{"compound": "ordered Hf0.5Zr0.5O2", "space_group": "Pc, monoclinic", "system": "Sc–W complex (Sc_Hf–W_Hf), polar orthorhombic phase, Hf and Zr in alternate (001) planes, charge 0, spin 1/2, about C1 symmetry, nucleus: Zr with 7 O at 2.03 to 2.27 Å, 3.41 Å from the atom with the most spin", "method": "DD-PBE0 on HSE06 geometries", "remark": "hardly checked against measurements for such a metal; the isotropic part is numerically unsure by about 3 MHz; the isotropic part lacks core polarization", "⁹¹Zr isotropic hyperfine coupling constant [MHz]": -6.90}
{"compound": "SiO2 on Si0.5Ge0.5(001) pseudomorphic to Si", "system": "Si dangling bond (backed by two Si and one Ge, a model of the Pb1 centre) near the interface, 1.0 Å into the Si0.5Ge0.5 from interface 1, total charge 0, reaction: Si• + HCl → Si-Cl + H", "method": "DFT (r2SCAN)", "remark": "one path at one site in one model; not checked against measurements", "initial-state energy on the reaction path, measured from the bare neutral dangling bond and isolated HCl [eV]": -0.02, "FS energy referenced to the separated reactants, neutral dangling bond and gas-phase HCl [eV]": 1.32, "total-energy change from separated reactants to separated products [eV]": 1.40}
{"compound": "a-InGaO (In:Ga = 1:5)", "system": "Ga atom (bonded to 4 O at 1.81 to 1.90 Å), quenched structure 5, no defects", "method": "LAK on r²SCAN geometries", "remark": "such values missed their lab check; a learned potential made the glass", "C_Q (e²qQ/h) of ⁷¹Ga [MHz]": -10.1}
{"compound": "ordered Mg0.5Zn0.5O", "space_group": "Pmc2_1, orthorhombic", "system": "substitutional Co on the Zn site (Co_Zn), chemically ordered alloy", "method": "r²SCAN with HSE06 band edges", "remark": "less sure for a partly filled d or f shell; the host's gap may be too narrow; this method missed its lab check", "charge-state transition level (+/2+) referenced to the VBM [eV]": 0.34, "charge-state transition level (+/2+) under the CBM [eV]": 3.53, "charge-state transition level (0/+) referenced to the VBM [eV]": 1.86, "donor ionization energy (0/+) [eV]": 2.00}
{"compound": "HfO2 + 6.25 at.% Y + 6.25 at.% Ta (cation basis), orthorhombic Pbca, antipolar", "system": "Hf28Y2Ta2O64 SQS supercell, one configuration, matched to the polar phase's (001) plane at -2% biaxial strain, own lowest-energy orientation", "method": "DFT (LDA)", "remark": "not checked against measurements", "shortest pseudocubic lattice parameter [angstrom]": 4.889, "intermediate pseudocubic lattice parameter [angstrom]": 5.085, "maximum pseudocubic lattice parameter [angstrom]": 5.187}
{"compound": "Si-Si scission of SiH2(NH2)-SiH3 by HF2⁻, aqueous phase, Si-rich SiN_x cluster model", "system": "with 3 extra explicit water molecules and 1 M etchant, via an associative route", "method": "PBE0-D3(BJ)/SMD//B3LYP-D4", "remark": "this method missed its lab check", "G_rel of intermediate 3 (bond cleaved, new substituent on the central atom, 25 °C, zero at isolated reactants) [kJ mol⁻¹]": 6.0, "fourth transition-state free energy with respect to infinitely separated reactants (hydrogen transfer, 25 °C) [kJ mol⁻¹]": 20.1, "product-complex free energy at 25 °C, referenced to the free reactants [kJ mol⁻¹]": -102.4}
{"compound": "CuBr(110)", "system": "reaction Cu* + Br* + HCl(g) → Cu vacancy + CuCl(g) + HBr(g) at a top Cu atom (originally bonded to 3 Br), 1.78 nm² slab cell", "method": "rev-vdW-DF2//r²SCAN+rVV10", "remark": "r2SCAN+rVV10 missed its lab check on which materials etch; the whole slab distorted, so it may not be the real surface", "energy of the overall reaction per atom removed [eV]": 2.71}
{"compound": "Hf0.5Zr0.5O2 (polar orthorhombic Pca2₁) doped with Sr on 6.25% of the cation sublattice and charge-balanced by vacancies on 3.12% of O sites", "system": "(001) film with εxx = εyy = 0% in the film plane, one Hf15Zr15Sr2O62 SQS supercell, homogeneous reversal, former spacer layers carrying the polarization afterwards and former polar layers acting as spacers", "method": "r²SCAN+rVV10", "average relative displacement of anions and cations on polarization reversal [angstrom]": 0.457, "anion effective charge Z_eff averaged over its displacement [e]": -1.98}
{"compound": "sinoite (Si2N2O)", "system": "B–P complex (B_Si–P_Si), charge -1, spin 1/2, about C1 symmetry, nucleus: Si with 1 O at 1.63 Å and 3 N at 1.71 to 1.73 Å, 4.65 Å from the atom with the most spin", "method": "hybrid DFT (HSE06)", "remark": "this charge is never the stable one; the isotropic part lacks core polarization", "isotropic HFCC of ²⁹Si [MHz]": -13.8, "axial spin-dipolar term b of the ²⁹Si A-tensor (A∥ = a_iso + 2b) [MHz]": -1.36}
{"compound": "2H-MoSe2", "system": "substitutional Ce on the Mo site (Ce_Mo)", "method": "r²SCAN+rVV10 with HSE06 band edges", "remark": "less sure for a partly filled d or f shell; not checked against measurements", "acceptor ionization energy (-/0) [eV]": 0.26, "charge-state transition level (-/0) under the CBM [eV]": 1.13, "charge-state transition level (2-/-) referenced to the VBM [eV]": 0.72, "charge-state transition level (2-/-) under the CBM [eV]": 0.68}
{"compound": "InGaZnO4", "space_group": "P2/m, monoclinic", "system": "N–N complex (N_O–N_O), Ga and Zn ordered in rows, charge +2, spin 1, on the O site with 2 Ga and 2 Zn at a mean 1.99 Å and the O site with 3 In and 1 Zn at a mean 2.12 Å, about C1 symmetry, nucleus: O with 2 Ga at 1.85 to 2.13 Å and 2 Zn at 2.03 to 2.04 Å, 4.04 Å from the atom with the most spin", "method": "hybrid DFT (HSE06)", "remark": "the ground state is unsure", "isotropic part of the ¹⁷O hyperfine tensor [MHz]": -3.52, "electron–nuclear dipolar coupling constant T for ¹⁷O (A∥ = A_iso + 2T) [MHz]": -0.90, "eQV_zz/h at the ¹⁷O nucleus [MHz]": -2.78, "asymmetry parameter η": 0.24, "Voronoi spin population of the atom [electrons]": 0.013, "integrated s spin density inside the atomic PAW sphere [electrons]": 0.001}
{"compound": "CH3CHCH2 adsorbed on Al/Cu-terminated θ-CuAl2(101)", "method": "r²SCAN+rVV10//rev-vdW-DF2", "remark": "the same calculation in rev-vdW-DF2 missed its lab check on binding energies", "adsorption Gibbs free energy ΔG_ads(T, p) at T = 200 °C and p = 10 Pa, harmonic approximation [eV]": 0.79, "adsorption Gibbs free energy ΔG_ads(T, p) at T = 300 °C and p = 10 Pa, harmonic approximation [eV]": 1.05, "adsorption Gibbs free energy ΔG_ads(T, p) at T = 400 °C and p = 10 Pa, harmonic approximation [eV]": 1.31}
{"compound": "HfO2 (amorphous, 6.7 surface OH per nm²)", "system": "Cl atom (bonded to Nb; Cl-Nb 2.31 Å) of intact adsorbed NbCl5, at a coverage of 0.84/nm²", "method": "r²SCAN ΔSCF on r²SCAN+rVV10 geometries", "remark": "not checked against measurements; one small patch, and a learned potential made the glass; a bond of the surface opens", "Cl 2p3/2 CLS relative to gas-phase NbCl5 (Cl bonded to Nb, averaged over 5 atoms) [eV]": -2.23, "ΔBE_i(Cl 2p3/2) vs. gas-phase NbCl5 (Cl bonded to Nb), mean over 5 such atoms [eV]": -1.46, "final-state part of the Cl 2p3/2 XPS binding-energy shift relative to Cl bonded to Nb in isolated NbCl5, mean over 5 such atoms [eV]": -0.77}
{"compound": "amorphous oxide with a metal composition of In:Ga:Zn = 4:1:1", "system": "In atom (bonded to 5 O; 3.08 Å from the defect) at an O vacancy holding one H (charge -1; as H on metal; the missing O was bonded to 3 In; nearest metals In at 2.0 Å, In at 2.1 Å, In at 2.3 Å, In at 3.1 Å and In at 3.3 Å)", "method": "LAK on r²SCAN geometries", "remark": "such values missed their lab check, which had only other elements; a learned potential made the glass; metals trap two of the electrons, and in HSE06 such forms are almost never as stable as charge +1; includes a lasting rearrangement of the glass", "indium-115 quadrupolar coupling C_Q [MHz]": 216}
{"compound": "SiHCl3 on Co/Si-terminated CoSi(100) with 0.6 iPr-dad nm⁻² preadsorbed", "system": "1.56 nm² cell, iPr-dad: 1,4-diisopropyl-1,4-diazabutadiene", "method": "rev-vdW-DF2", "remark": "this method missed its lab check on clean surfaces", "surface binding energy of the adsorbate, Eb (negative if bound) [eV]": -1.82}
{"compound": "amorphous oxide with a metal composition of In:Ga:Zn = 1:1:2", "system": "O atom (neighbours Zn at 1.95 Å (which has 4 O), Zn at 1.99 Å (5 O), Zn at 2.06 Å (5 O), In at 2.16 Å (6 O)), defect-free quenched configuration #6, spectral broadening 1 eV, measured ZnO peak used as the energy calibration standard", "method": "LAK with a full core hole on r²SCAN geometries", "remark": "such values missed their lab check; a learned potential made the glass", "onset energy of the oxygen K-edge NEXAFS spectrum at the 0.25 Mb level [eV]": 531.79, "centroid energy of the O K-edge absorption spectrum between 528 and 548 eV [eV]": 538.85, "oxygen K-edge absorption peak energy (1st of 4 peaks) [eV]": 533.6, "O K-edge absorption peak energy (2nd of 4 peaks) [eV]": 538.1, "energy of the 3rd of 4 peaks in the O K-edge XAS spectrum [eV]": 541.2, "O K-edge XANES peak energy (peak 4 of 4) [eV]": 543.1}